Simulation summary

Crystal	Space group	Case	Method	Result
(110)-oriented pyrite-type PbO2 surface	Pa-3, #205	film thickness 7.6 Å	LDA	electron affinity 7.13 eV
(110)-oriented rutile RuO2 surface	-	film thickness 6.3 Å	PBEsol+DMFT	largest lasting moment of a d shell in the paramagnet 0.814 μB; largest instantaneous moment of a d shell 1.818 μB; mass enhancement of the quasiparticles 1.793